Computed values

bridgmanite (magnesium metasilicate), Br_O (4-fold site), 1 of 24 replaced by HSE -> substitution energy 11.67 eV
antiperovskite CSnY3, Cd_Sn, 1 of 8 replaced by optPBE-vdW -> substitution energy 1.02 eV
weberite-type Na2O7Te2, Zn_Na (site 1 of 2), 1 of 8 replaced by GGA-PBEsol -> substitution energy 1.24 eV
B20 ruthenium monosilicide, Co_Si, 1 of 16 replaced by r²SCAN -> substitution energy 2.36 eV
OSbSe, Pb_Sb in a sheet, 1 of 10 replaced by mBEEF (remark: doubtful: it includes the strain energy of another functional's geometry) -> substitution energy 0.19 eV
MoSi7C8 (I-4m2), Bi substituting for Si (site 2 of 2), 1 in 14 by GGA-PBEsol (remark: doubtful) -> substitution energy 5.17 eV
Ga4ScZr (F-43m), W_Zr, 1 of 4 replaced by SevenNet-0 (machine-learned potential) -> substitution energy 2.13 eV
Al16Ir7Ti6 (Fm-3m), Ta_Ti, 1 of 6 replaced by mBEEF -> substitution energy 0.29 eV